* CdCl$_{2}$, ultrathin sheet, two layers, turned 180°, Cl over Cl: LDA electron affinity 4.3 eV
* GaTe, ultrathin sheet, two layers, parallel, Te over Ga: PBE+D3(BJ) (remark: doubtful) electron affinity 4.0 eV
* InGaSSe, sheet, two layers, turned 180°, Se over S: r2SCAN+D3(BJ) (remark: doubtful) electron affinity 4.5 eV
* MoS2, sheet, two layers, parallel, S over S: LDA electron affinity 4.2 eV
* WSSe, sheet, two layers, parallel, S over Se: PBE (remark: doubtful) electron affinity 3.2 eV
* Ga$_{2}$TeSe, ultrathin sheet, two layers, parallel, Te over Ga: r2SCAN+rVV10 (remark: doubtful) electron affinity 4.5 eV
* InGaSe$_{2}$, ultrathin sheet, two layers, turned 180°, Se over a hollow: HSE06 (remark: doubtful) electron affinity 4.0 eV
* InGaSTe, ultrathin sheet, two layers, turned 180°, S over a hollow: PBE+D3(BJ) (remark: doubtful) electron affinity 3.7 eV
* Bi$_{2}$Te$_{2}$Se, ultrathin sheet: rSCAN electron affinity 4.4 eV
* PtO2, sheet, two layers, parallel, O over a deeper O: PBE+D3(BJ) electron affinity 5.4 eV
* WS2, sheet: PBE+D3(BJ) electron affinity 3.7 eV
* SnSe$_{2}$, ultrathin sheet, two layers, turned 180°, Se over Se: r2SCAN electron affinity 5.3 eV
* Bi2Se2Te, sheet, two layers, parallel, Se over Bi: LDA electron affinity 5.0 eV
* SnS$_{2}$, ultrathin sheet, two layers, turned 180°, S over a deeper S: PBE+D3(BJ) electron affinity 5.3 eV
* GaSe, sheet, two layers, turned 180°, Se over Ga: vdW-DF-cx electron affinity 3.9 eV
* MoSe$_{2}$, ultrathin sheet, two layers, parallel, Se over Se: LDA electron affinity 3.9 eV